First-principles data

At the r2SCAN molecular dynamics level, the recoil ejection of SiF from the surface of Si(111) with singly terminated top-layer atoms (2.6 per nm² carrying F instead of H, any others keeping H) (T = 0 K, supercell area 1.15 nm², outward normal recoil of the whole SiF species, with its Si atom 1.62 Å deeper than the topmost atom and 3 Si–Si bonds to the surface) (remark: this method missed its lab check on differences between elements' cohesive energies; the threshold for a recoil of one of its atoms alone could be quite different) shows a recoil ejection threshold of 7.48 eV and a threshold recoil energy divided by the unrelaxed removal energy of 1.19.
According to r²SCAN, substitutional As on the Si sublattice at the Σ5 (210)/[001] STGB in fluorite NiSi2 (substitutional at the most compressed Si site, one solute per 1.30 nm²) (remark: not checked against measurements) has an impurity segregation energy with respect to a substitutional lattice site in bulk NiSi2 (negative if bound) of 0.12 eV.
At the rev-vdW-DF2 level, CH3CH_ads on iridium (211) (remark: this method missed its lab check) shows a formation energy relative to CH4(g) and H2(g) of 0.53 eV.
At the HSE06 ΔSCF on r2SCAN geometries level, an O atom (neighbours Zn at 1.90 Å (which has 5 O), Zn at 2.00 Å (4 O), In at 2.13 Å (5 O); 2.42 Å from the defect) at an O vacancy holding one H (charge -1; as H on metal; the missing O was bonded to 2 Ga and 1 Zn; nearest metals Zn at 1.4 Å, Ga at 1.4 Å, Ga at 2.0 Å, Zn at 3.4 Å and Zn at 3.7 Å) in non-crystalline InGaZnO4 formed by cooling at 3 kelvin per picosecond (remark: not checked against measurements; a learned potential made the glass; it may ionize in a larger cell; metals trap two of the electrons, and in HSE06 such forms are almost never as stable as charge +1; without the cell's charged background, about 0.2 eV higher per unit of positive charge) shows a XPS chemical shift ΔEb of the O 1s level relative to its mean in the defect-free film of -1.24 eV.
At the RPBE ΔSCF on r2SCAN+rVV10 geometries level, a Si atom (bonded to N and 3 C) of intact adsorbed trimethyl(pyrrolidino)silane on clean (0001) surface of ruthenium (adsorbate coverage of 0.99 per nm²) (remark: not checked against measurements; the hole is probably overscreened in this small cell) shows a core-level Si 2p3/2 binding-energy shift (relative to Si bonded to N and 3 C in gaseous SiMe3(NC4H8), after adding the adsorbate-free surface's work function) of 0.29 eV.
At the r2SCAN+rVV10 on rescaled rev-vdW-DF2 geometries level, substitutional Ag at a site 2.1 Å below the Cu(111) surface (remark: the same calculation in rev-vdW-DF2 missed its lab check on pure metals) shows a ΔE_sub (Ag from Ag(s), Cu to Cu(s)) of 0.55 eV and an energy change on moving the impurity to this site from an equivalent site 4.1 Å below the surface of 0.01 eV.
According to PBE0-D3(BJ)/SMD//B3LYP-D4, Ge–Si bond oxidation in GeH(GeH3)(SiH3)-SiH3 (SiGe model cluster) by aqueous HO2⁻ (with 3 extra water molecules treated explicitly, 1 mol L⁻¹ etchant, oxidation via a multistep mechanism) (remark: this method missed its lab check; no saddle was found, so a constrained structure stands in for it) has a relative free energy of TS2 at 25 °C (Ge-Si cleavage, separated reactants taken as zero) of 26.1 kJ/mol.
At the r2SCAN with HSE06 band edges level, a H-on-Si substitution in FeSi-type RuSi [#198] (using elemental reference phases for the atomic chemical potentials) (remark: an unsure finite-size correction; not checked against measurements) shows a formation energy with the Fermi level at midgap of 2.64 eV and an equilibrium charge state for a mid-gap Fermi level of -2 e.